{"compound": "gadolinium scandate", "space_group": "Pnma", "method": "SevenNet-l3i5+D3(BJ) (machine-learned potential)", "bulk modulus B [GPa]": 164}
{"compound": "CoPt7", "space_group": "Fm-3m", "method": "MEAM (force field)", "bulk modulus B [GPa]": 269}
{"compound": "GaAl3As3Bi", "space_group": "R3m", "method": "HSE06", "bulk modulus B [GPa]": 65}
{"compound": "Sn3Si2C", "space_group": "Cm", "method": "PET-OMAD-S (machine-learned potential)", "bulk modulus B [GPa]": 65}
{"compound": "Y3Se2S2", "space_group": "C2/m", "method": "MACE-MPA-0 (machine-learned potential)", "bulk modulus B [GPa]": 48}
{"compound": "IrRh5Pt2Al8", "space_group": "Fmmm", "method": "PET-OMat-S (machine-learned potential)", "bulk modulus B [GPa]": 191}
{"compound": "Zr7TaC4N4", "space_group": "Pm", "method": "MACE-MPA-0 (machine-learned potential)", "bulk modulus B [GPa]": 237}
{"compound": "HfZr5GaBi2", "space_group": "Amm2", "method": "r2SCAN", "bulk modulus B [GPa]": 109}
{"compound": "CaZrGe2O7", "space_group": "C2", "method": "PBEsol", "remark": "doubtful: the cell is unstable against strain in DFT", "bulk modulus B [GPa]": 123}
{"compound": "MnCo4Te6", "space_group": "R-3", "method": "PET-OMat-S (machine-learned potential)", "remark": "not the ground state", "bulk modulus B [GPa]": 78}
{"compound": "Ru4CoNi3Al8", "space_group": "I4/mmm", "method": "PET-OMat-S (machine-learned potential)", "bulk modulus B [GPa]": 182}
{"compound": "Cs2OsCl5Br", "space_group": "I4mm", "method": "SevenNet-l3i5 (machine-learned potential)", "bulk modulus B [GPa]": 9}